Calculated properties

| Crystal | Space group | Case | Functional | Remark | Result | measured |
|---|---|---|---|---|---|---|
| W2Mo13 | P-1 | (010) surface, 12.8 Å film | DFT-r2SCAN | doubtful: a label or description may not fit the structure that was computed | electronic DOS in a window of about ±0.2 eV centered on the Fermi energy 0.676 states/eV per atom | - |
| CoPd | P-6m2 | - | DFT-PBEsol | - | electronic DOS in a window of about ±0.2 eV centered on the Fermi energy 1.069 states/eV per atom; spin polarisation near the Fermi level -68.68 %; maximum site-projected spin moment 2.030 μB | CoPd (phase not stated): ordered moment = 2 μB (for Co, neutron diffraction) |
| Ti6SnSb2(10-10) slab | P-62m, no. 189 | d_slab = 18.6 Å | DFT-PBEsol | - | electronic DOS in a window of about ±0.2 eV centered on the Fermi energy 1.027 states/eV per atom | - |
| IrPt(001) slab | I41/amd, no. 141 | d_slab = 7.8 Å | DFT-PBEsol | doubtful | electronic DOS in a window of about ±0.2 eV centered on the Fermi energy 1.251 states/eV per atom | - |
| La2AuGe | P4/mmm | (110) surface, 5.1 Å film | r2SCAN+SOC | - | electronic DOS in a window of about ±0.2 eV centered on the Fermi energy 0.903 states/eV per atom | - |
| Fe5Co4 | I4/mmm | (110) surface, 17.8 Å film | DFT-r2SCAN | - | electronic DOS in a window of about ±0.2 eV centered on the Fermi energy 0.515 states/eV per atom; spin polarisation near the Fermi level -49.81 %; maximum site-projected spin moment 3.075 μB | - |
| ordered Ta0.5Nb0.5C(001) slab | I41/amd, no. 141 | d_slab = 4.4 Å | r2SCAN+SOC | - | electronic DOS in a window of about ±0.2 eV centered on the Fermi energy 0.344 states/eV per atom | - |
| Au3Sn2Bi(100) slab | P21/m, no. 11 | d_slab = 14.4 Å | DFT-PBEsol | doubtful | electronic DOS in a window of about ±0.2 eV centered on the Fermi energy 0.402 states/eV per atom | - |
| delta-TiH2 | Fm-3m | (111) surface, 10.1 Å film | DFT-PBEsol | doubtful: the average over energy may be far from the value at the Fermi level itself, and can even change the other way | electronic DOS in a window of about ±0.2 eV centered on the Fermi energy 0.727 states/eV per atom | - |
| Mo2Ru3Ni | P3m1 | (11-20) surface, 6.8 Å film | DFT-HSE06 | - | electronic DOS in a window of about ±0.2 eV centered on the Fermi energy 0.763 states/eV per atom | - |
| La2ZnIn | P4/mmm | (110) surface, 8.0 Å film | DFT-r2SCAN | - | electronic DOS in a window of about ±0.2 eV centered on the Fermi energy 0.960 states/eV per atom | - |
| SrPt2CuSi2 | - | (10-10) film, about 11 Å thick (on the ordered crystal's own axes), with Ni for the outermost Pt | DFT-HSE06 | doubtful | electronic DOS in a window of about ±0.2 eV centered on the Fermi energy 0.264 states/eV per atom | - |
| Ag6Al(11-20) slab | R-3, no. 148 | d_slab = 11.3 Å | DFT-PBEsol | - | electronic DOS in a window of about ±0.2 eV centered on the Fermi energy 0.317 states/eV per atom | - |
| La5RuTe4(001) slab | I4/m, no. 87 | d_slab = 9.6 Å | vdW-DF3-opt2 | - | electronic DOS in a window of about ±0.2 eV centered on the Fermi energy 0.838 states/eV per atom | - |
| discandium carbide(10-10) slab | P-3m1, no. 164 | d_slab = 5.7 Å | DFT-HSE06 | - | electronic DOS in a window of about ±0.2 eV centered on the Fermi energy 0.824 states/eV per atom | - |
| Fe3Al2Si(10-10) slab | P63/mmc, no. 194 | d_slab = 12.4 Å | HISS | - | electronic DOS in a window of about ±0.2 eV centered on the Fermi energy 0.220 states/eV per atom; spin polarisation near the Fermi level -6.91 %; maximum site-projected spin moment 2.814 μB | - |